Relaxed structures from a DFT study of the reaction SiH4* → SiH3* + H* on Co/Si-terminated CoSi(100) precovered with 3.4 CH2CHCH2 per nm²

They can include metastable forms and reference structures, such as a clean host or a free molecule. Learned potentials proposed many of the starting structures, and made any amorphous part.

A slab (C12Co48H20Si48), relaxed in rev-vdW-DF2 with the first 48 atoms held:
128
Lattice="12.4992 0 0 -3.1248 9.3744 0 0 0 25" pbc="T T F"
Co 0 2.219 6
Co 6.25 2.219 6
Co 3.125 5.344 6
Co 9.374 5.344 6
Co 0 8.469 6
Co 6.25 8.469 6
Si 0.983 0 6.055
Si 7.232 0 6.055
Si 4.107 3.125 6.055
Si 10.357 3.125 6.055
Si 0.983 6.25 6.055
Si 7.232 6.25 6.055
Si 4.687 0.58 6.874
Si 10.937 0.58 6.874
Co 2.468 1.562 6.929
Co 8.718 1.562 6.929
Si 1.562 3.704 6.874
Si 7.812 3.704 6.874
Co -0.657 4.687 6.929
Co 5.593 4.687 6.929
Si -1.562 6.829 6.874
Si 4.687 6.829 6.874
Co 2.468 7.812 6.929
Co 8.718 7.812 6.929
Co 4.687 2.468 8.21
Co 10.937 2.468 8.21
Co 1.562 5.593 8.21
Co 7.812 5.593 8.21
Co -1.562 8.718 8.21
Co 4.687 8.718 8.21
Si 0.58 1.562 8.264
Si 6.829 1.562 8.264
Si 3.704 4.687 8.264
Si 9.954 4.687 8.264
Si 0.58 7.812 8.264
Si 6.829 7.812 8.264
Co 5.344 0 9.139
Co 11.594 0 9.139
Si 3.125 0.983 9.084
Si 9.374 0.983 9.084
Co 2.219 3.125 9.139
Co 8.469 3.125 9.139
Si 0 4.107 9.084
Si 6.25 4.107 9.084
Co -0.906 6.25 9.139
Co 5.344 6.25 9.139
Si 3.125 7.232 9.084
Si 9.374 7.232 9.084
Co 0.026 2.222 10.412
Co 6.268 2.245 10.419
Co 3.149 5.349 10.414
Co 9.383 5.354 10.423
Co 0.009 8.478 10.414
Co 6.271 8.476 10.421
Si 4.112 3.147 10.494
Si 10.36 3.13 10.468
Si 0.983 6.237 10.486
Si 7.229 6.246 10.508
Si -2.145 9.371 10.499
Si 4.109 9.369 10.484
Si 4.702 0.581 11.271
Si 10.976 0.551 11.308
Co 2.479 1.556 11.335
Co 8.721 1.555 11.316
Si 1.586 3.665 11.343
Co -0.643 4.645 11.309
Si -1.563 6.821 11.279
Si 4.696 6.808 11.336
Co 2.471 7.77 11.313
Si 7.826 3.667 11.361
Co 5.584 4.685 11.378
Co 8.72 7.779 11.391
Co 10.992 2.472 12.54
Co 4.748 2.493 12.582
Co 1.597 5.55 12.56
Co 7.819 5.532 12.599
Co -1.547 8.718 12.595
Co 4.709 8.714 12.572
Si 0.59 1.551 12.821
Si 6.871 1.569 12.848
Si 9.961 4.645 12.842
Si 0.607 7.801 12.844
Si 3.705 4.659 12.889
Si 6.856 7.761 12.853
Co -0.876 6.2 13.295
Co 2.223 9.351 13.319
Si 3.254 0.879 13.426
Si 9.491 0.861 13.394
Co 5.363 6.192 13.52
Co 8.48 9.31 13.539
Co 2.284 2.934 13.579
Co 8.591 2.923 13.558
Si 0.034 4.082 13.567
Si 9.493 7.065 13.597
Si 3.14 7.191 13.551
Si 6.288 4.077 13.658
C 9.302 8.781 15.443
C 7.694 2.733 15.474
C 1.281 2.874 15.489
C 8.928 3.401 15.53
C 6.389 3.477 15.496
C 0.137 3.845 15.477
C 4.474 6.245 15.499
C 5.719 6.876 15.455
C 3.182 7.011 15.468
C 9.321 7.286 15.51
H 5.752 7.965 15.521
H -2.211 9.252 15.474
C 11.293 0.215 15.597
C 2.615 3.275 15.599
H 7.666 1.669 15.729
H 1.031 1.83 15.676
H 5.54 2.818 15.719
H 8.95 4.482 15.694
H 11.423 1.274 15.826
H 2.81 4.324 15.812
H 4.442 5.205 15.821
H 6.595 6.35 15.832
H 2.32 6.446 15.848
H 3.372 2.571 15.947
H 9.808 2.86 15.878
H -0.778 3.453 15.936
H 8.395 6.864 15.916
H 0.4 4.802 15.955
H 3.247 7.977 15.99
H 7.245 9.151 15.982
H 10.186 6.886 16.064
H 6.403 4.304 16.223
